DFT results

MgCu2-type SrAl2 by r2SCAN meta-GGA => mean atomic volume 23.5 Å³/atom
GeSb2Te4 in R-3m, -1.5% uniaxial strain along [1-100] by r2SCAN meta-GGA => density of states within about 0.2 eV of the Fermi energy 0.312 states/eV per atom
Ga6As2PSb3 in P31m, on the lattice of Al6As2PSb3 by HSE06 hybrid DFT => calculated E_gap 0.00 eV
ordered Sn0.25Si0.25Ge0.5 in Pm, #6 by PET-OMAD-S (machine-learned potential) => mean atomic volume 24.5 Å³/atom